(111) face of bare iridium, ordered monolayer of the alkyne C10H18 (R-C≡CH → RCC* + ½ H2, R = octyl) by BEEF-vdW on rev-vdW-DF2 geometries (remark: not checked against measurements; a thicker slab probably binds a little more strongly; a small difference, which magnifies errors) -> reaction energy per additional molecule as coverage goes from 3.93 to 4.49 nm⁻² (negative if favourable) -1.2 eV, reaction energy per additional molecule as coverage goes from 4.49 to 5.24 nm⁻² (negative if favourable) -1.0 eV
wurtzite AlN [P63mc], Sc on Al's site next to Sc on Al's site, charge 0, atom: N with 2 Al at 1.85 to 1.86 Å and 2 Sc at 2.03 to 2.06 Å, 2.0 Å from the defect by PBEsol ΔSCF on r²SCAN geometries (remark: such values missed their lab check) -> change in nitrogen 1s binding energy from its perfect-crystal value -0.50 eV
Si₄O₅N₂ on (001)-oriented Si, O atom (bonded to 2 Si at 1.65 to 1.67 Å with an angle of 143°; 2.4 Å from the defect's centre; 0.4 Å into the Si from the interface) at interstitial H (charge 0; spin moment 1 μB; at the interface) in a stack by PBEsol ΔSCF on HSE06 geometries (remark: atoms' shifts narrowly missed their lab check; one small model of the interface; the mean of any spin-split line; atoms move off their sites; includes this model's interface dipole) -> O 1s CLS vs. mean BE inside defect-free a-Si₄O₅N₂ -0.55 eV
a-InGaZnO₄ (cooling rate 3 K/ps), Zn atom (bonded to 4 O; 3.70 Å from the defect) at an O vacancy holding two H (charge +2; as one H on metal and a hydroxyl; the missing O was bonded to 2 In and 2 Zn; nearest metals In at 2.1 Å, In at 2.1 Å, Zn at 2.2 Å, Zn at 2.5 Å and Ga at 3.4 Å) by LAK on r²SCAN geometries (remark: such values missed their lab check; a learned potential made the glass) -> ⁶⁷Zn NQCC (C_Q) -26.1 MHz
h-boron nitride, Vac(N)-Mg(B) pair, 0 charge state, lattice parameters fixed at experimental values by r2SCAN (remark: the vacancy's electrons may be shared out unevenly) -> average net Bader charge of 2 nitrogen atoms at a distance of 3.1 Å from the defect centre -2.24 e, average net Bader charge of 2 boron atoms at a distance of 3.3 Å from the defect centre 2.22 e, average net Bader charge of 2 boron atoms at a distance of 3.5 Å from the defect centre 2.21 e
surface step SiH₃N(CH₃)₂* → N(CH₃)₂* + SiH₃* on Si-terminated C54-TiSi₂(111) with a preadsorbed CH₃CH(CH₃)O coverage of 4.4 nm⁻², cell cross-section 1.36 nm^2 by optB88-vdW//rev-vdW-DF2 (remark: the same calculation in rev-vdW-DF2 missed its lab check on clean surfaces' barriers; the layer has a lower arrangement that the search missed; the surface itself rearranges; counts from the reactant's rearranged layer; the top may be too high, as its layer is in a higher form than the reactant's; the search may have missed a lower arrangement of the layer) -> transition-state energy referenced to the vapor-phase reactant 2.60 eV
bixbyite-structured In₂O₃ (111) surface without adsorbates, etch step *InCl2 + HCl(g) → *InCl2-Cl + H (on 1 O) (HCl splitting its H-Cl bond; once the site has reacted with 2 HCl), supercell cross-section 1.78 nm² by r²SCAN+rVV10 (remark: not checked against measurements; other bonds change too; the product isn't quite the equation's; the reference surface relaxed to a lower form) -> reverse barrier 0.81 eV
Ga dangling bond (backed by two As and one O) with added O near the interface of Al2O3 on cation-terminated In0.5Ga0.5As(001), 0.4 Å deep in In₀.₅Ga₀.₅As, from interface 1 at its cation-terminated top (001) face bordering Al₂O₃ by r2SCAN (remark: one site in one model; the site was built around H, so may be tight; a lower structure may be missing; the passivant also bonds to other atoms; includes a wider rearrangement of the stack; not checked against measurements) -> binding energy Eb referenced to an isolated O atom, positive for a bound state, with the defect charge unchanged at -1 5.77 eV, E_bind(O) (isolated-atom reference, exothermic positive, EF = E_CBM of In₀.₅Ga₀.₅As) 4.86 eV
CH₃C(CH)(CH₂)NH₂ on Pt(111) by rev-vdW-DF2 -> q_ads (Bader) 0.10 e, work function change upon adsorption at one adsorbate per 1.29 nm² -1.20 eV, ω_max of the adsorbate (harmonic) 3375 cm-1
α-cristobalite SiO₂(101) with a single-silanol density of 4.9 nm⁻², band of the O-H stretch of OH bonded to Hf (the 3rd highest in wavenumber of 3 such; one mode per cell) at the reacting site before the step Hf-O-H* + AlMe3 → Hf-O-AlMe2* + CH4 (earlier: HfCl4 binds at O-H and loses Cl as HCl, then H2O replaces the grafted group's Cl with OH, releasing HCl (three times)), supercell cross-section 1.6 nm² by r²SCAN+rVV10 -> mean bond distance of the stretching bonds 0.962 angstrom, Cartesian harmonic force constant k coupling the two atoms along their bond 49.6 eV/Å²
third transition state in the aqueous cleavage of the Si-Sb bond of Si(OH)3-SbH2 (a cluster model of antimony-doped silicon) by F⁻, 3 further explicit waters, etchant at 1 mol/L, associative path; at this point: H transfer by ωB97M-V/SMD//B3LYP-D4 -> IAO-derived charge of the silicon center 1.94 e, intrinsic atomic orbital (IAO) charge of the departing antimony -0.15 e
orthorhombic hafnium oxide [Pca2₁], In(Hf) center, charge 0, spin 1/2, about C1 symmetry, nucleus: O with 1 In at 2.07 Å and 2 Hf at 2.08 to 2.14 Å, 2.91 Å from the atom with the most spin by HSE06 (remark: a lower, rearranged state exists; the electron may be partly the host's own) -> ¹⁷O A_iso -4.23 MHz, ¹⁷O dipolar hyperfine coupling T (A∥ = a_iso + 2T) -5.01 MHz, e²qQ/h for ¹⁷O -3.32 MHz, asymmetry parameter η 0.89, net unpaired spin inside the atomic Voronoi polyhedron 0.027 electrons, s-orbital spin population in the atom's PAW sphere 0.001 electrons
clean InAs(110) surface, etch step CHF3(g) → CHF2 (on 1 As) + F (on 1 In) (CHF3 breaking its C-F bond), supercell cross-section 1.57 nm² by r²SCAN+rVV10 -> outward dipole moment of the cell at the TS relative to the unreacted surface -0.07 e Å, change Δp in the outward component of the cell's electric dipole moment from the starting surface to the final state with products adsorbed -0.31 e Å
gaseous Mn(CO)3, name: tricarbonylmanganese by binary-encounter-Bethe (BEB) theory on G0W0 levels//ωB97X-D3(BJ) (remark: not checked against measurements) -> Maxwellian electron-impact ionization rate coefficient at Te = 2 eV 7.8e-16 m³/s, Maxwellian electron-impact ionization rate coefficient at Te = 3 eV 4e-15 m³/s, Maxwellian electron-impact ionization rate coefficient at Te = 5 eV 1.9e-14 m³/s, Maxwellian electron-impact ionization rate coefficient at Te = 10 eV 8.9e-14 m³/s
amorphous ternary oxide containing indium and zinc in a mole ratio of 5 to 1, O atom (bonded to 3 In and 1 Zn; 2.96 Å from the defect) at an O vacancy (charge +2; the missing O was bonded to 3 In and 1 Zn; nearest metals Zn at 1.3 Å, In at 2.3 Å, In at 2.4 Å, In at 2.9 Å and Zn at 3.2 Å) by LAK on r²SCAN geometries (remark: such values missed their lab check; a learned potential made the glass; includes a lasting rearrangement of the glass) -> C_Q(¹⁷O) 4.32 MHz
free-standing (001) slab of monoclinic (P21/c) Hf₀.₅Zr₀.₅O₂ with 6 cation layers, Hf and Zr planes in alternation, 2×1 cell, bare slab, 2 Sm substituted for Hf and 1 O vacancy per 53 Å² cell, dopants in the surface cation layer of the pre-doping lower-vacuum-level face by r²SCAN on r²SCAN+rVV10 geometries (remark: not checked against measurements) -> solution energy of Sm taking up bixbyite Sm₂O₃ and giving off monoclinic HfO₂ -0.306 eV per Sm, vacuum-level step of the doped film minus that of the undoped film (each as the originally higher-level face minus the other) 1.45 eV
N_O near the interface of the SiO₂-capped polar faces of GaN, SiO₂/GaN interface #2 (N-polar, (0001̄)), 6.0 Å on the amorphous SiO₂ side, bonded to 2 Si by TASK (remark: one site in one model; shallow levels aren't counted; includes a wider rearrangement of the stack; a more oxidized form may be more stable) -> most stable defect charge state with the Fermi energy at the valence-band maximum of GaN 3 e, stable defect charge state at EF = EC of GaN -1 e
clean (0001) surface of ruthenium, band of the symmetric Ru-C stretch of CH3 bonded to three Ru (2 modes per cell) at the reacting site before the step AlMe2* → AlMe* + Me* (earlier: AlMe3 monomer dissociates at its bond to Me), supercell cross-section 1.0 nm² by PBEsol (remark: one Me had left the Al atom beforehand, which the equation doesn't show; other bonds also changed, which the equation doesn't show) -> mean bond distance of the stretching bonds 2.235 angstrom
AlHCl₂* → AlCl₂* + H* on the Al-terminated D0₂₃ ZrAl₃(110) surface by harmonic transition-state theory on r²SCAN+rVV10//rev-vdW-DF2 (remark: the same calculation in rev-vdW-DF2 missed its lab check on barriers) -> log10(k1/s⁻¹), forward step, T = 200 °C 9.9, log10(k1/s⁻¹), forward step, T = 300 °C 10.6, log10(k1/s⁻¹), forward step, T = 400 °C 11.1, log₁₀(k_−1/s⁻¹), reverse step, per site with θ = 1 for each reacting adsorbate, T = 300 °C 11.7, log10 of the reactive sticking coefficient at 300 °C 0.0
non-crystalline HfO₂ layer over a non-crystalline In₂O₃ underlayer, In atom (bonded to 5 O at 2.08 to 2.18 Å; 2.5 Å from the defect's centre; 1.3 Å into the amorphous In2O3 from the interface) at an O vacancy with 2 N in place of 2 O beside it (charge +6; 1.3 Å into the amorphous In2O3 from the interface) in a stack by HSE06 ΔSCF (remark: atoms' shifts narrowly missed their lab check; one small model of the interface; includes a wider rearrangement of the stack; an unsure alignment; atoms move off their sites) -> In 3d CLS vs. mean BE inside defect-free a-In₂O₃ 0.36 eV
A-type lanthanum oxide, Zr interstitial migration, path: the lowest for long-range travel within one plane, charge +2 by HSE06 (remark: a rival form or path lies close; the supercell may bias an open shell's anisotropy; not checked against measurements) -> slope of migration energy vs. tensile biaxial strain in the (001) plane 222 meV/%, lowest (signed) strain coefficient of the migration energy among orientations, under uniaxial tension along [100] -14 meV/%, (∂Em/∂ε)_max over orientations, uniaxial stress along [100], tension positive 71 meV/%
Al(N(CH₃)₂)3 adsorbed on the Al-terminated NiAl(100) surface by RPBE//rev-vdW-DF2 (remark: the same calculation in rev-vdW-DF2 missed its lab check) -> adsorption energy E_ads (negative = bound) -1.72 eV, E_f (vs. Al(s), CH₄(g), NH₃(g), H₂(g)) 4.74 eV
aqueous conversion of [VO(C2H4NO2)(H2O)3]⁺ (distorted octahedral, doublet, ligand bound by 1 amine N and 1 carboxyl O) to [VO(C2H5NO2)(OH)(H2O)3]⁺ (octahedral, doublet, ligand bound by 1 carboxyl O, protonated at amine N), balanced by liquid water; ligand, in any protonation state: glycinate by PBE0-D3(BJ)/SMD//B3LYP-D4 with no outer waters (remark: not checked against measurements) -> ΔG°(25 °C) 21.8 kJ/mol
hexagonal vanadium aluminum carbide [P6₃/mmc], Na diffusing by the vacancy mechanism, substitutional on the Al site, paired with V_Al by optB86b-vdW on r²SCAN geometries (remark: the same calculation in r2SCAN missed its lab check) -> Q at fixed vacancy concentration 0.85 eV